We ran PET-OMAD-S (machine-learned potential) on GaAl3N3P [P3m1] (remark: without LO-TO splitting) and found that its highest zone-center phonon is 742 cm⁻¹.
We ran SevenNet-l3i5 (machine-learned potential) on Co1 Fe3 Ni1 Pd1 [No. 38] (remark: without LO-TO splitting) and found that its highest zone-center phonon is 286 cm⁻¹.
We ran PET-OMat-S+D3(BJ) (machine-learned potential) on Ga3 Ge4 Te4 Tl1 [No. 8] (remark: without LO-TO splitting) and found that its highest zone-center phonon is 276 cm⁻¹.
We ran PET-OMat-S (machine-learned potential) on Al2 Ga1 In2 Sb5 [No. 160] (remark: without LO-TO splitting) and found that its highest zone-center phonon is 307 cm⁻¹.
When WMo6 [C2/m] is calculated with PET-OMat-S (machine-learned potential) (remark: without LO-TO splitting), the highest zone-center phonon is 246 cm⁻¹.
We ran DFT (PBEsol) on Fe1 Ni1 Pt2 [No. 47] (remark: without LO-TO splitting) and found that its highest zone-center phonon is 240 cm⁻¹.
We ran r2SCAN meta-GGA on Ag1 K1 O3 Si1 [No. 15] (remark: without LO-TO splitting) and found that its highest zone-center phonon is 983 cm⁻¹.
When Cd1 In2 [No. 12] is calculated with DFT (PBEsol) (remark: without LO-TO splitting), the highest zone-center phonon is 111 cm⁻¹.
When CoNiGeSi [Pmc21] is calculated with SevenNet-l3i5 (machine-learned potential) (remark: without LO-TO splitting), the highest zone-center phonon is 379 cm⁻¹.
We ran SevenNet-l3i5 (machine-learned potential) on S1 Se1 Te2 Zn4 [No. 156] (remark: without LO-TO splitting) and found that its highest zone-center phonon is 287 cm⁻¹.
We ran DFT (PBE) on Al2 Ga2 In1 Sb5 [No. 44] (remark: without LO-TO splitting) and found that its highest zone-center phonon is 307 cm⁻¹.
We ran DFT (PBEsol) on As1 Mo2 P1 [No. 31] (remark: without LO-TO splitting) and found that its highest zone-center phonon is 398 cm⁻¹.
We ran DFT (PBEsol) on Hf1 Pt1 Si2 [No. 26] (remark: without LO-TO splitting) and found that its highest zone-center phonon is 363 cm⁻¹.
We ran DFT (PBE) on Ga1 In3 Sb4 [No. 8] (remark: without LO-TO splitting) and found that its highest zone-center phonon is 191 cm⁻¹.
We ran DFT (PBEsol) on Se1 Te4 Zn5 [No. 82] (remark: without LO-TO splitting) and found that its highest zone-center phonon is 207 cm⁻¹.
When Al5 Ni2 Pt1 Ru2 [No. 123] is calculated with PET-OMat-S (machine-learned potential) (remark: without LO-TO splitting), the highest zone-center phonon is 371 cm⁻¹.
When N1 Ti1 Zr1 [No. 65] is calculated with PET-MAD-S 1.6 (machine-learned potential) (remark: without LO-TO splitting), the highest zone-center phonon is 574 cm⁻¹.
When B2 Ga2 In1 P5 [No. 119] is calculated with MACE-MPA-0 (machine-learned potential) (remark: without LO-TO splitting), the highest zone-center phonon is 493 cm⁻¹.
We ran DFT-LDA on Mg3 O5 Zn2 [No. 12] (remark: without LO-TO splitting) and found that its highest zone-center phonon is 569 cm⁻¹.
We ran DFT (PBEsol) on Cl2 F2 Mn1 Zn1 [No. 65] (remark: without LO-TO splitting) and found that its highest zone-center phonon is 395 cm⁻¹.
When Cu1 Sn4 [No. 68] is calculated with MACE-MPA-0 (machine-learned potential) (remark: without LO-TO splitting), the highest zone-center phonon is 136 cm⁻¹.
When Sb2 Se2 Sn1 Te2 [No. 160] is calculated with PBE+D3(BJ) (remark: without LO-TO splitting), the highest zone-center phonon is 178 cm⁻¹.
We ran MACE-MPA-0+D3(BJ) (machine-learned potential) on S10 Sn3 Ti2 [No. 12] (remark: without LO-TO splitting) and found that its highest zone-center phonon is 347 cm⁻¹.
We ran PET-MAD-S 1.6 (machine-learned potential) on Bi1 Sb1 Se1 Te2 [No. 8] (remark: without LO-TO splitting) and found that its highest zone-center phonon is 174 cm⁻¹.
We ran DFT (PBEsol) on Al2 As3 Ga3 Sb2 [No. 160] (remark: without LO-TO splitting) and found that its highest zone-center phonon is 363 cm⁻¹.
When Mo3 N2 Ti1 [No. 44] is calculated with PET-MAD-S 1.6 (machine-learned potential) (remark: without LO-TO splitting), the highest zone-center phonon is 598 cm⁻¹.
We ran PET-OMat-S (machine-learned potential) on Cd5 S3 Se1 Te1 [No. 160] (remark: without LO-TO splitting) and found that its highest zone-center phonon is 273 cm⁻¹.
We ran rVV10 on Mo1 O6 W1 [No. 6] (remark: without LO-TO splitting) and found that its highest zone-center phonon is 1001 cm⁻¹.
When Co2ZnSn [P4/mmm] is calculated with DFT (PBEsol) (remark: without LO-TO splitting), the highest zone-center phonon is 227 cm⁻¹.
When Cd1 Hg1 S3 Zn1 [No. 8] is calculated with DFT (PBE) (remark: without LO-TO splitting), the highest zone-center phonon is 295 cm⁻¹.
When Ni1 Pt1 Si1 [No. 216] is calculated with DFT (PBEsol) (remark: without LO-TO splitting), the highest zone-center phonon is 375 cm⁻¹.
We ran PET-OMat-S (machine-learned potential) on Al2 Co1 Cu1 [No. 31] (remark: without LO-TO splitting) and found that its highest zone-center phonon is 369 cm⁻¹.